Calculations on the gas-phase dissociative electron attachment e⁻ + WF3(NH2) → WF2(NH2)⁻ + F with B2GP-PLYP-D3(BJ)//ωB97X-D3(BJ) (remark: not checked against measurements; spin-contaminated) yield a thermochemical threshold at 0 K of 4.48 eV.